When B on C's site in Sc2CF2 (P-3m1) is calculated with r2SCAN+rVV10 with HSE06 band edges, the (0/+) defect level above the top of the valence band is 0.53 eV, the donor ionization energy (0/+) is 1.32 eV, the acceptor ionization energy (-/0) is 1.09 eV and the (-/0) defect level below the bottom of the conduction band is 0.76 eV. We ran r2SCAN with HSE06 band edges on Ga on Sn's site in AlSnSbO6 (P-31c) (in the growth that favours it most) (remark: further charges may be stable) and found that its formation energy for E_F in the middle of the band gap is 1.72 eV. We ran DFT-r2SCAN on the (111) face of copper vanadium oxide CuVO3 (#204) (outermost layer Cu2O2 (out of Cu4O6), subsurface 3 O and, on the other side, outermost layer Cu2O4 (out of Cu4O6), subsurface 3 O) and found that its mean specific surface energy is 0.59 J/m^2 and its isotropic part of the mean tensile surface stress is -0.6 N/m. We ran DD-RSH-CAM on a C substitutional on N in Ba4MgSi2N6 (#70) (16f site at (0.12, 0.51, 0.12)) and found that its (0/+) defect level above the top of the valence band is 0.49 eV, its donor ionization energy (0/+) is 2.56 eV, its acceptor ionization energy (-/0) is 1.50 eV and its (-/0) defect level below the bottom of the conduction band is 1.55 eV. When a Cl substitutional on O in strontium zirconium oxide Sr2ZrO4 (#55) (4g site at (0.21, 0.05, 0)) is calculated with r2SCAN with HSE06 band edges (remark: further charges may be stable), the (0/+) defect level above the top of the valence band is 4.51 eV and the donor ionization energy (0/+) is 0.60 eV. We ran DFT-r2SCAN on a B–B defect pair (B_Be–B_Be) in α-BeO (remark: the host may rearrange around B_Be–B_Be(-4); B_Be–B_Be(-4) may not be converged) and found that its metastable (4-/3-) defect level above the top of the valence band is 6.90 eV. When a chemically disordered alloy of Zr0.75Y0.25B12 (#225) is calculated with DFT-r2SCAN, the mixing energy is -0.2 meV per atom, the interaction parameter Ω is -0.014 eV per shared site, the density ρ is 3.59 g/cm3 and the (V − V_Vegard)/V_Vegard is 0.0 %. When the Cu2HgGeSe2S2 (110) surface (#5) (outermost layer Hg, subsurface Se) is calculated with DFT-r2SCAN, the work function is 5.4 eV.